With DFT-PBEsol, we obtain for Ti<sub>2</sub>NiSi (No. 123) a B<sub>0</sub> of 164 GPa.
Calculations on NaLiPdF6 (P312) with DFT-PBEsol yield a B<sub>0</sub> of 32 GPa.
Calculations on RhScAl2S6 (R-3) with vdW-DF2 yield a B<sub>0</sub> of 69 GPa.
With MACE-MPA-0 (machine-learned potential), we obtain for Hf<sub>2</sub>Ti<sub>2</sub>C (No. 164) a B<sub>0</sub> of 119 GPa.
Calculations on ZrTa2AlC2 (P63/mmc) with DFT-PBEsol yield a B<sub>0</sub> of 209 GPa.
Calculations on LiMgHgSb (No. 216) with WC yield a B<sub>0</sub> of 48 GPa.
Calculations on Sr<sub>5</sub>MgO<sub>6</sub> (No. 12) with PET-MAD-S 1.6 (machine-learned potential) yield a B<sub>0</sub> of 96 GPa.
Calculations on Si<sub>2</sub>CSn (No. 42) with DFT-PBEsol yield a B<sub>0</sub> of 92 GPa.
Calculations on Y2NBr3 (C2/m) with DFT-PBEsol yield a B<sub>0</sub> of 18 GPa.
Calculations on NaAsSe2 (R-3m) with DFT-PBEsol yield a B<sub>0</sub> of 45 GPa.
Calculations on Ga<sub>4</sub>Al<sub>2</sub>P<sub>3</sub>As<sub>3</sub> (No. 115) with DFT-PBEsol yield a B<sub>0</sub> of 78 GPa.
With DFT-PBEsol, we obtain for Li<sub>2</sub>RhSb (No. 216) a B<sub>0</sub> of 92 GPa.
With DFT-HSE06, we obtain for Au<sub>3</sub>Ag<sub>2</sub>In (No. 187) a B<sub>0</sub> of 99 GPa.
With PET-MAD-S 1.6 (machine-learned potential), we obtain for Ba<sub>2</sub>PbS<sub>3</sub> (No. 164) a B<sub>0</sub> of 45 GPa.
Calculations on CaNiZnSi2 (I-4m2) with DFT-HSE06 yield a B<sub>0</sub> of 97 GPa.
With MACE-MPA-0 (machine-learned potential), we obtain for TaW<sub>2</sub>Si<sub>6</sub> (No. 21) a B<sub>0</sub> of 302 GPa.
With DFT-HSE06, we obtain for HfPdCuSn (No. 216) a B<sub>0</sub> of 145 GPa.
With DFT (LDA), we obtain for Ir<sub>2</sub>CuAl (No. 225) a B<sub>0</sub> of 270 GPa.
With SOGGA, we obtain for HfMo<sub>3</sub>N<sub>4</sub> (No. 221) a B<sub>0</sub> of 347 GPa.
Calculations on Ni<sub>4</sub>CuAl<sub>3</sub> (No. 123) with DFT-PBEsol yield a B<sub>0</sub> of 179 GPa.
With PET-MAD-S 1.6 (machine-learned potential), we obtain for Zr<sub>4</sub>HfRu (No. 123) a B<sub>0</sub> of 90 GPa.
Calculations on W<sub>3</sub>Cr (No. 65) with DFT-PBEsol yield a B<sub>0</sub> of 306 GPa.
With SevenNet-0 (machine-learned potential), we obtain for WMoRu<sub>5</sub>Ir (No. 38) a B<sub>0</sub> of 315 GPa.
Calculations on HfRuTe (No. 216) with DFT-PBEsol yield a B<sub>0</sub> of 159 GPa.
With DFT-PBEsol, we obtain for NbW<sub>3</sub> (No. 123) a B<sub>0</sub> of 289 GPa.
With MACE-MPA-0 (machine-learned potential), we obtain for TlCdInI3Br3 (P1) a B<sub>0</sub> of 14 GPa.
With PET-OMAD-S (machine-learned potential), we obtain for CaMgCdSb<sub>2</sub> (No. 8) a B<sub>0</sub> of 42 GPa.
Calculations on AlGa3Sb3P (R3m) with optB88-vdW yield a B<sub>0</sub> of 50 GPa.
Calculations on BaGa<sub>2</sub>Te<sub>4</sub> (No. 125) with DFT-PBEsol yield a B<sub>0</sub> of 24 GPa.
With DFT-PBEsol, we obtain for LuSc2InN (P4/mmm) a B<sub>0</sub> of 111 GPa.
Calculations on Ti<sub>2</sub>CuPdAl<sub>2</sub> (No. 12) with SevenNet-0 (machine-learned potential) yield a B<sub>0</sub> of 126 GPa.
Calculations on Tl<sub>4</sub>As<sub>3</sub>Bi (No. 215) with DFT (LDA) yield a B<sub>0</sub> of 46 GPa.